[DFT-PBEsol] Ga3As3H2, free-standing 2D crystal: m_e* = 0.09 m_e
[DFT-PBEsol] yttrium tantalate (YTaO4) (space group P21), ε_biax = +2.4% in the (001) plane: m_e* = 1.30 m_e
[r²SCAN+D3(BJ)] Mg2GeSiO6 (space group R3), ε_biax = -1.2% in the (0001) plane: m_e* = 0.43 m_e
[rev-vdW-DF2] Sn5Ge3O8 (space group Cm), pressure: 1 GPa: m_e* = 0.38 m_e
[DFT-PBE] tantalum niobium nitride (TaNbN2) (space group Imm2): m_e* = 0.47 m_e
[DFT-r2SCAN] hafnium silicate (HfSiO4) (space group Imm2), using the GeSiO4 cell parameters: m_e* = 0.66 m_e
[revPBE] Ga3PAs2 (space group Imm2): m_e* = 0.07 m_e
[DFT-PBEsol] CuBiO2 (space group Immm): m_e* = 0.36 m_e
[DFT-r2SCAN] zinc orthostannate (Zn2SnO4) (space group Pbam), ε_biax = +1% in the (001) plane: m_e* = 0.21 m_e; vs measured: unstrained Zn2SnO4 (Fd-3m): electron mass = 0.23 m_e
[GLLB-SC] gallium aluminum nitride (GaAl2N3) (space group Cm), ε_biax = +1.5% in the (010) plane: m_e* = 0.28 m_e
[DFT-PBEsol] Rb2PbGeO4 (space group C2), using the Cs2PbGeO4 cell parameters (remark: doubtful): m_e* = 1.74 m_e
[DFT-PBEsol] zirconium titanate (ZrTiO4) (space group Pmma): m_e* = 0.71 m_e
[DFT (LDA)] GeCrTe3, sheet (remark: doubtful: the gap is so narrow that the bands may be inverted): m_e* = 0.73 m_e
[DFT-PBE] magnesium metasilicate (MgSiO3) (space group C2/m), ε_biax = +1.5% in the (001) plane: m_e* = 0.43 m_e
[DFT-PBEsol] Al2B2N3P (space group Pmm2): m_e* = 0.43 m_e
[DFT-r2SCAN] lithium nitride (Li3N) (space group P6/mmm), +1% equibiaxial strain in (0001), other strain components zero: m_e* = 0.35 m_e